With DFT-r2SCAN, we obtain for Cs3K2TcO6 (space group C2/m) a calculated smallest direct band-gap energy Eg,dir of 1.91 eV.
Calculations on Ti4MnIr3 (space group I4/mmm) with DFT-r2SCAN yield an average imaginary part of the interband relative permittivity (800–2500 nm) of 31.
With r2SCAN+rVV10, we obtain for SrAuBi (space group P63mc) a B0 of 46 GPa.
Calculations on CsBiO2 (space group C2/c) with r2SCAN shifted to the HSE06 gap yield a refractive index along the b axis at 589 nm of 1.93, an index of refraction at 589 nm approximately perpendicular to the bc-plane of 1.98 and a n at 589 nm along the indicatrix axis 5° from the crystallographic c axis of 2.11.
Calculations on Mg3In2Sn2 (space group C2/m) with DFT-HSE06 yield a calculated E_gap of 0.00 eV.
With DFT-r2SCAN, we obtain for Mg3Rh2Au (space group P4/mmm) a modulus of elasticity in shear of 57.9 GPa, a Young's modulus of elasticity of 149 GPa, a Poisson coefficient of 0.29, a D_calc of 8.48 g/cm^3, a bulk modulus −V(∂P/∂V) of 116 GPa and a universal elastic anisotropy index of 0.42.
With DFT-r2SCAN, we obtain for NaCuZrTe2S (space group C2/m) a N(EF) with SOC of 0.12 per eV per atom.
With r2SCAN+U, we obtain for InGaUBr6 (space group P-31c) an effective mass of conduction electrons within the a–b plane of 30 m_0 and an electron effective mass along the c axis of 16 m_0.
With DFT-r2SCAN, we obtain for Pd7InSn2 (space group I4/mmm) a B0 of 139 GPa.
Calculations on MnAgZn2 (space group P4/mmm) with DFT-r2SCAN yield an elastic stiffness constant C11 of 159 GPa, an elastic stiffness constant C12 of 51.0 GPa, an elastic stiffness constant C13 of 92.0 GPa, an elastic stiffness constant C33 of 117 GPa, an elastic stiffness constant C44 of 67.2 GPa and an elastic stiffness constant C66 of 28.5 GPa.
With DFT-r2SCAN, we obtain for CePd2Ge2 (space group I4/mmm) a σ_abs/V for a small spherical nanoparticle in water at λ = 400–700 nm of 24 μm²/μm³ and a σ_abs/V for a small spherical nanoparticle in water at λ = 700–1350 nm of 6.1 μm²/μm³.
With DFT-r2SCAN, we obtain for W6Mo5Mn (space group P-1) a cell volume per atom of 15.6 Å3/atom.
Calculations on CuAgGa (space group P4/nmm) with DFT-r2SCAN yield a CIE L* of 86, a CIE 1976 a* coordinate of 0.00, a CIELAB b* of 3 and a C* of 3.
Calculations on Rb2SeBr2Cl4 (space group I4/mmm) with r2SCAN+rVV10 yield a cell volume per atom of 28.8 Å3/atom.
Calculations on La2TiVN5 (space group Cmc2_1) with DFT-HSE06 yield a calculated smallest direct band-gap energy Eg,dir of 1.65 eV and a bandgap calculated with spin–orbit coupling (SOC) of 1.59 eV.
Calculations on Y3Mg3Pd2Au (space group P-62m) with DFT-r2SCAN yield an interband part of Im ε(ω) at a photon energy of 3 eV of 8.1 and an interband part of Im ε(ω) at a photon energy of 5 eV of 4.7.
With r2SCAN+rVV10 shifted to the HSE06 gap, we obtain for NaBaInSe3 (space group Cmcm) a na(589 nm) of 2.72, a refractive index along the b axis at 589 nm of 2.64 and a refractive index nc at 589 nm of 2.67.
With DFT-r2SCAN, we obtain for CdGa4P4S (space group R3m) an average Bader volume per Cd atom of 20.3 Å³, an average Bader volume per Ga atom of 14.8 Å³, an average Bader volume per P atom of 26.3 Å³ and an average Bader volume per S atom of 26.4 Å³.
With DFT-r2SCAN, we obtain for PtAu2Sn8 (space group C2/m) a width of the hyperbolic frequency range of 0.00 eV and an average imaginary part of the interband relative permittivity (800–2500 nm) of 71.
With DFT-r2SCAN, we obtain for La6Ir2C (space group P2_1/c) a Drude plasma frequency of 1.61 eV, a √⟨v_F²⟩ of 1.72 ×10⁵ m/s, a ρλ of 35.2 ×10⁻¹⁶ Ω m², a minimum plasma frequency of 1.49 eV, a largest principal value of ωp of 1.80 eV and a best-axis ρλ of 29.9 ×10⁻¹⁶ Ω m².
With DFT-r2SCAN, we obtain for CaYSn6 (space group P4/mmm) a reflectivity (450 nm) of 73 %, a reflectivity (550 nm) of 78 %, a reflectivity (633 nm) of 79 % and a reflectivity (650 nm) of 79 %.
With DFT-r2SCAN, we obtain for Mg5Ag2 (space group C2/c) a mean Bader effective charge QB of Mg of 1.31 e and a mean Bader effective charge QB of Ag of -3.27 e.
Calculations on CrGeVO6 (space group P4_2nm) with DFT-HSE06 yield a maximum absolute local magnetic moment on Cr (atomic-sphere integration) of 2.38 μB.
Calculations on CaLa2In3 (space group P-3m1) with DFT-r2SCAN yield an average Bader volume per Ca atom of 15.7 Å³, an average Bader volume per La atom of 26.5 Å³ and an average Bader volume per In atom of 37.6 Å³.
With DFT-r2SCAN, we obtain for Ti2CoZn2 (space group I4/mmm) a saturation magnetic polarisation Js of 0.24 T and a Fermi-level spin polarization of 3 %.
Calculations on Ba2SeS (space group Pmmn) with r2SCAN+rVV10 yield an energy separation between the two highest valence bands of 0.00 eV.
Calculations on Mg2ZrS4 (space group Cmcm) with DFT-r2SCAN yield an effective mass of holes in the c direction of 0.42 m_0, an effective hole mass parallel to b of 1.6 m_0 and a mh* along a of 2.5 m_0.
With r2SCAN+rVV10, we obtain for C16H20N2O6 (space group P-1) an electron effective mass along a direction 12° from [1−10] of 2.5 m_0 and an electron effective mass along a direction 22° from [101] of 14 m_0.
With DFT-r2SCAN, we obtain for Sc2Au3Zn (space group P-3m1) a bandgap calculated with spin–orbit coupling (SOC) of 0.00 eV.
Calculations on TiSe (space group P-6m2) with DFT-r2SCAN yield a reflectivity (450 nm) of 44 %, a reflectivity (550 nm) of 49 %, a reflectivity (633 nm) of 47 % and a reflectivity (650 nm) of 47 %.
Calculations on Y3CuTe2 (space group C2/m) with r2SCAN+rVV10 yield a D(EF) of 0.78 per eV per atom.
With r2SCAN shifted to the HSE06 gap with spin–orbit coupling, we obtain for TlSrTeI (space group R3m) a calculated absorption onset relative to the band gap of 0.15 eV, a threshold energy for direct absorption of 10 per micrometer of 3.19 eV, a 589 nm absorption coefficient due to k-conserving transitions of 0.00 per μm and a η_max of an ideal 0.5 μm thick solar cell (direct transitions only) of 8.2 %.